Computed values

## YScIn$_2$N$_4$ [P4mm, #99], -2% [001] uniaxial strain
PET-OMAD-S (machine-learned potential) results
average volume per atom: 12.6 Å³ per atom